Computed values

r2SCAN+rVV10 run on amorphous Ge33Te67 (at.%) (remark: a learned potential made the glass; its conductivities tend to be high) finished: Cahill-Pohl minimum thermal conductivity at 300 K = 0.26 W/(m K), Cahill-Pohl minimum thermal conductivity at high temperature = 0.26 W/(m K), longitudinal speed of sound = 2.33 km/s, transverse speed of sound = 1.28 km/s
r2SCAN+rVV10 run on amorphous In2O3–SnO2 (63.9 mol% In2O3, 36.1 mol% SnO2) (remark: a learned potential made the glass) finished: Cahill-Pohl minimum thermal conductivity at 300 K = 0.86 W/(m K), Cahill-Pohl minimum thermal conductivity at high temperature = 0.95 W/(m K), longitudinal speed of sound = 4.84 km/s, transverse speed of sound = 2.39 km/s